Computed values

| Crystal | Space group | Theory | Result |
|---|---|---|---|
| Ta2WMo5N8 | P3m1 | PET-MAD-S 1.6 (machine-learned potential) | elastic stiffness c44 177.4 GPa; VRH Poisson's ratio 0.244 |
| BaLaO2I | I4mm | MACE-MPA-0 (machine-learned potential) | elastic stiffness c44 2.20 GPa; VRH Poisson's ratio 0.347; isotropic aggregate V_P 3.096 km/s; polycrystalline shear wave velocity 1.500 km/s; elastic Debye temperature θ_D 168.1 K |
| Zr3Ge2 | P4/mbm | PET-OMat-S (machine-learned potential) | elastic stiffness c44 87.90 GPa; VRH Poisson's ratio 0.238 |
| La2RuNi3Si4 | P-4m2 | MACE-MPA-0 (machine-learned potential) | elastic stiffness c44 65.08 GPa; VRH Poisson's ratio 0.287 |